DFT results

compound	symmetry	functional	result
MgMn$_3$I$_8$	R-3m, No. 166	DFT-HSE06	calculated minimum direct band gap 3.39 eV; calculated band gap with SOC 3.11 eV
La$_2$OSe$_2$	Ibam, No. 72	DFT-HSE06	calculated minimum direct band gap 1.82 eV; calculated band gap with SOC 1.39 eV; calculated spin-orbit-corrected direct band-gap energy 1.78 eV
AgGa(SeO$_4$)$_2$	P-3, No. 147	DFT-HSE06	calculated minimum direct band gap 4.19 eV; calculated band gap with SOC 4.04 eV; calculated spin-orbit-corrected direct band-gap energy 4.04 eV
LuMg2MnH8	P-3m1, No. 164	DFT-HSE06	calculated minimum direct band gap 3.01 eV; calculated band gap with SOC 2.39 eV
Cs3Ce2YSe6	C2/m	DFT-HSE06	calculated minimum direct band gap 3.09 eV
NaLiNi$_2$F$_6$	R3, No. 146	DFT-HSE06	calculated minimum direct band gap 6.31 eV
HgVF$_6$	R-3, No. 148	DFT-HSE06	calculated minimum direct band gap 3.23 eV; calculated band gap with SOC 3.19 eV
CuFeCrO4	P4122	DFT-HSE06	calculated minimum direct band gap 2.24 eV
C$_6$H$_{18}$B$_3$Cl$_6$N$_3$Si$_3$	R3c, No. 161	DFT-HSE06	calculated minimum direct band gap 6.75 eV; calculated band gap with SOC 6.72 eV
Cs3V5O14	P31m	DFT-HSE06	calculated minimum direct band gap 3.55 eV; calculated band gap with SOC 3.44 eV
K4SnSb2F14	P-1	DFT-HSE06	calculated minimum direct band gap 5.73 eV; calculated band gap with SOC 5.72 eV; calculated spin-orbit-corrected direct band-gap energy 5.72 eV
Y$_4$Ni$_3$MnO$_{12}$	P-1, No. 2	DFT-HSE06	calculated minimum direct band gap 1.53 eV